ferroelectric NaNO$_{2}$
functional: r²SCAN
magnetic moment: 0.00 μB/atom